DFT results

ordered Cd0.75Zn0.25Te0.75S0.25 (Pmm2), +2% uniaxial strain along [001], other dimensions held / TASK / calculated minimum vertical band gap: 1.611 eV
Ga3NPSb (P3m1), at 8 GPa / HSE06 / lowest zone-centre optic mode frequency (negative when imaginary): 40.01 1/cm
ordered Mg0.75Zn0.25Se (Amm2), +2% biaxial strain in the (010) plane, other dimensions held / r2SCAN / static dielectric constant: 7.5
ordered CdS0.8Se0.2 (R3m) / HSE06 (remark: without LO-TO splitting) / ω_max(Γ): 294 1/cm